First-principles data

DFT-PBE run on Sc2InN3 in Immm, -2.4% uniaxial strain along [100] finished: hole effective mass m_h* harmonically averaged over directions = 0.582 m0, total energy per atom referenced to zero strain = 7.542 meV/atom, σ_uniaxial (tensile > 0) = -8.541 GPa
DFT-PBEsol run on PbBiFeTiO6 in Imm2, -1.5% biaxial strain in the (100) plane, other dimensions held finished: hole effective mass m_h* harmonically averaged over directions = 1.823 m0, maximum spin magnetic moment on a single atom = 3.856 μB, total energy per atom referenced to zero strain = 4.613 meV/atom, mean in-plane stress σ_∥ (positive = tensile) = -3.429 GPa
GLLB-SC run on Li2TaNbO6 in R-3, at 12 GPa (remark: doubtful) finished: hole effective mass m_h* harmonically averaged over directions = 0.971 m0
revTPSS run on ZnSn2O5 in Cmcm (remark: doubtful) finished: hole effective mass m_h* harmonically averaged over directions = 1.240 m0
optB88-vdW run on Li2ZnSnSe4 in I-4, +1% biaxial strain in the (001) plane finished: hole effective mass m_h* harmonically averaged over directions = 0.420 m0, total energy per atom referenced to zero strain = 0.516 meV/atom, mean in-plane stress σ_∥ (positive = tensile) = 0.327 GPa
WC run on PbAl2HfO6 in Imm2 finished: hole effective mass m_h* harmonically averaged over directions = 1.272 m0
DFT-r2SCAN run on Y2InGaO6 in P-6m2 finished: hole effective mass m_h* harmonically averaged over directions = 1.234 m0
DFT-PBEsol run on edgarbaileyite (Hg6Si2O7), +1% uniaxial strain along [010], other dimensions held finished: hole effective mass m_h* harmonically averaged over directions = 0.749 m0